First-principles data

crystal	case	theory	remark	result
α-cristobalite SiO2(101) with 4.9 F per nm²	ligand transfer F* + ZrCl4 → Cl* + ZrFCl3, which hands Cl to a top Si atom (originally bonded to 3 O and 1 F), 1.63 nm² cell	rev-vdW-DF2//r2SCAN+rVV10	not checked against measurements	E_ads before reaction (negative = bound) -0.33 eV; net reaction energy including product desorption, relative to the separated reactants 0.27 eV; reaction energy from the separated reactants to the adsorbed products, before desorption -0.08 eV; product desorption energy 0.35 eV
Ge(111), with one F on each top Ge atom	etch step (*Ge)GeF3 + Br2(g) → *GeBr + GeBrF3(g) (Br2 breaking the last Ge-Ge back bond; once the site has reacted with 2 F2), 1.25 nm² cell	HSE06-D3(BJ)//r2SCAN+rVV10	not checked against measurements; an adsorbed atom starts beneath the surface	E_ads before reaction (negative = bound) -0.27 eV; net reaction energy including product desorption, relative to the separated reactants -1.78 eV
hydroxylated α-Al2O3(0001), with 15.3 bridging OH per nm²	reaction O-Si(SiCl3)Cl2* + H2O → O-Si(SiCl3)Cl(OH)* + HCl (co-reactant's ligand exchange; following O-H* + Si2Cl6 → O-Si(SiCl3)Cl2* + HCl; the grafted Si is bonded to one O and two OH of the surface; SiCl3 = trichlorosilyl), 1.37 nm² cell	RPBE//r2SCAN+rVV10	not checked against measurements	adsorption energy E_ads of the reactant (negative = exothermic) -0.40 eV; energy of the separated products relative to the separated reactants -0.15 eV; E(separated products) − E(separated reactants) at the best site found -0.26 eV; reaction energy from isolated reactants to adsorbed products (before desorption) -0.24 eV; desorption energy of the gas-phase product 0.09 eV